According to SevenNet-0 (machine-learned potential), Al₆P₃As₂Sb in C2 (remark: without LO-TO splitting) has a top zone-centre optical mode of 390 1/cm.

In the lab, GaN (P63mc) shows an ionisation energy of 7.5 eV (p-type; sum of electron affinity and band gap). According to HSE06@PBE, the (10-10) surface of wurtzite GaN in P63mc (11.0 Å film) has a VBM depth below vacuum of 6.54 eV.

According to PBEsol, In2GaAlO6 in Cm has a ΔH_mix relative to Ga₃AlO₆ (Cm) and In₃AlO₆ (Cm) of -58.65 meV atom⁻¹.

At the WC level, Si_Ge⁰ in Ge₃Si₃N₈ in P6̄ (supercell size: 28 atoms) shows a calculated largest energy gap near the Fermi level of 3.259 eV and a calculated occupied-unoccupied gap of 3.259 eV.

According to PBE, Cl_S in wurtzite CdS (sublattice concentration 1/18) (remark: doubtful) has an energy of substitution of 0.41 eV.

According to SevenNet-l3i5 (machine-learned potential), F_O in GeSiN₂O in Cc (sublattice concentration 1/6) has an energy of substitution of 0.83 eV.

At the MEAM (force field) level, the (111) surface of VPt3 in Pm-3m (11.3 Å film) shows a surface energy σ of 2.05 J/m2.

According to PBE+D3(BJ), a vanadium-on-Ta substitution in TaMoSe₃Te in P3m1 (sublattice concentration 1/4) has an a-axis length of 3.397 Å, a lattice constant c of 12.80 Å, an average distance from the dopant site to its 6 nearest neighbors of 2.537 Å and a relative change in mean atomic volume of -0.962 %.

According to PBEsol, the (110) surface of Al in Fm-3m (5.6 Å film) has an avg. NN distance rNN of 2.778 Å, a height difference between the highest and lowest nuclei in the film of 4.103 Å and a smallest interatomic separation of 2.778 Å.

According to PET-OMat-S+D3(BJ) (machine-learned potential), a 2D sheet of GeSSe in P3m1 (1 layer thick) has a cleaving energy of 0.34 J/m2.

At the MS2 level, LaTi₃Si₄ in Pm shows an average DOS within approximately ±0.4 eV of the Fermi level of 0.592 states/eV per atom.

According to r2SCAN, the (010) surface of CrTiZrN₃ in Imm2 (thickness t = 4.4 Å) has a total magnetic moment per atom of 0.52 μ_B/atom.

According to LDA, the (100) surface of Si₃CGe₂ in I4̄m2 (thickness t = 3.6 Å) has an avg. NN distance rNN of 2.067 Å, a height difference between the highest and lowest nuclei in the film of 5.827 Å and a smallest interatomic separation of 1.795 Å.

According to PBEsol, Sb_Cd in CdSnP₂ in R3m (sublattice concentration 1/7) has an average DOS within approximately ±0.4 eV of the Fermi level of 0.185 states/eV per atom.

At the PBEsol level, CeHf₃O₈ in Pm3̄m shows a calculated E_gap of 2.14 eV.

At the TASK level, Ti₂NiPtSi₂ in P4̄m2 shows a hole conductivity effective mass (directional harmonic mean) of 0.800 m₀.

At the PBE level, the (11-20) surface of RhCo2 in P-3m1 (3.9 Å film) shows an electron work function of 4.40 eV.

At the PBEsol level, the (0001) surface of WSn₂ in P6₂22 (thickness t = 7.5 Å) shows a surface energy σ of 1.24 J/m2.

According to SevenNet-0 (machine-learned potential), the (100) surface of SiGeO₄ in P2₁ (thickness t = 4.4 Å) has a surface energy σ of 0.44 J/m2.

At the PBEsol+D3 level, the (11-20) surface of GaAlNAs in P3m1 (7.1 Å film) (remark: doubtful: it includes the strain energy of another functional's geometry) shows a surface energy σ of 0.45 J/m2.

At the r2SCAN level, the (112̄0) surface of CdZnTe₂ in P3m1 (thickness t = 6.6 Å) shows an electron affinity χ of 3.39 eV.

At the r2SCAN level, SnHf2GeO8 in P2 shows an electron effective mass of 0.48 m₀.

According to r2SCAN, In₃Al₂GaP₂As₄ in C2 has a hole conductivity effective mass (directional harmonic mean) of 0.160 m₀.

According to PBEsol, RhCuAl₂ in C2/m has a calculated E_gap of 0.00 eV.